crystal  theory  Voigt–Reuss–Hill shear modulus [GPa]  Hill-averaged Young's modulus [GPa]  C11 [GPa]  C12 [GPa]  C13 [GPa]  C33 [GPa]  experiment
B4 zinc monoxide  PET-OMAD-S (machine-learned potential)  38.40  105.7  196.6  123.2  106.6  217.3  shear modulus 45 GPa (wurtzite), Young's modulus 123 GPa (298 K, isotropic average from single-crystal elastic constants), C11 209.7 GPa (zincite, single crystal, 298 K), C12 117.7 GPa (hexagonal), C13 105.1 GPa (single crystal), C33 218 GPa (zincite, single crystal, 298 K)